Computed values

BaSnBr6 (space group C2/m); r2SCAN+rVV10; hole effective mass along the b axis: 0.84 mₑ; effective hole mass 3° away from the [10−1] direction: 1.3 mₑ; effective hole mass 12° away from the [101] direction: 4.2 mₑ
CoMn2O4 (space group #1); r2SCAN+U; energy above the convex hull: 29 meV per atom; ρ_calc: 5.06 g cm⁻³
VS (space group Cmcm); GW (G₀W₀@r2SCAN); calculated smallest direct band-gap energy Eg,dir: 1.57 eV; calculated band gap including spin-orbit coupling: 1.54 eV; quasi-particle pole strength at the valence band top: 0.67; CBM quasiparticle weight Z: 0.69
RuZnSn (space group #139); r2SCAN; calculated band gap including spin-orbit coupling: 0.00 eV